Computed values

We ran r²SCAN+rVV10 on a surface Hf atom (bonded to 6 O, and to I of the adsorbate; 1.8 Å below the adsorbate-free surface's top heavy atom) beside the adsorbed product of the step O-H* + O-HfI3* → (O)2HfI2* + HI (earlier: HfI4 binds at O-H and loses I as HI) on hydroxylated m-HfO2(-111) slab with 2.3 singly coordinated and 2.3 bridge-bonded OH groups per nm² of surface (areal coverage of 0.76 per square nanometer) (remark: the product may have lower forms) and found that its shortest bond length Hf-O is 2.03 Å, its longest bond length Hf-O is 2.27 Å and its bond length Hf-I (to the adsorbate) is 3.21 Å.